compound; symmetry; case; method; theoretical bandgap energy [eV]; lab value
Tl4SSe; C2/m; -; r2SCAN+rVV10; 0.00; -
In3GaSe2S2; R3m; biaxially strained by +2% in the (0001) plane; N12-SX; 1.18; -
KRhO2; P-3m1; -; OFR2; 1.60; -
mercury telluride (HgTe); F-43m; -; HSEsol; 0.00; band gap 0.0 eV (300 K)
In4GaAs4Sb; R3m; -; MGGAC; 0.92; -
Ga3PNSb; Cm; -; HSE; 0.00; -
TiNbSi4; F222; -; HSE12s; 0.00; -
In2AlBAs4; Amm2; biaxially strained by +2.25% in the (001) plane; PBEsol+D3(BJ); 0.00; -
Cu2In4BiSbTe4; C222; -; HSE; 0.32; -
CaZnSi; C2/m; -; HSE; 0.00; -
Rb4KH5; R-3m; -; evGW@r2SCAN; 6.42; -
TaW2MoP4; C2; -; HSE; 0.00; -